formula	case	functional	remark	IR intensity per cell from the dynamic dipole normal to the surface [km/mol]
α-cristobalite SiO2(101) with 4.9 single silanols per nm²	band of the Si-O stretch of OH bonded to Hf and Si (one mode per cell) at the reacting site before the step O-HfBr3* + H2O → O-HfBr2(OH)* + HBr (earlier: HfBr4 binds at O-H and loses Br as HBr), 1.6 nm² cell	rev-vdW-DF2	not checked against measurements; less sure, as it couples to atoms that were held	38
otherwise hydrogen-terminated Si(110) surface	band of the rock of CH3 bonded to Si (mixed with the wag of SiH2 bonded to C and Si; the higher in wavenumber of 2 such; 2 modes per cell) at the reacting site before the step SiH2CH3* → SiH* + CH4(g) (at two bonded surface atoms (Si-SiH2CH3 and Si-H)), 1.3 nm² cell	r2SCAN+rVV10	not checked against measurements	110
bare Mo(110)	band of the up-and-down vibration of H bonded to three Mo (mixed with the in-plane vibration of H bonded to three Mo; one mode per cell) at the reacting site after the step H2O → OH* + H* (H2O dissociates at a bond to H), 1.1 nm² cell	r2SCAN+rVV10	not checked against measurements; the product may have lower forms	1.3
Ru(0001) (clean)	band of the Si-H stretch of SiH bonded to three Ru (one mode per cell) at the reacting site before the step Cl* + SiH3* → SiH3Cl (earlier: SiH3Cl dissociates at its bond to Cl), 1.0 nm² cell	r2SCAN+rVV10	not checked against measurements	27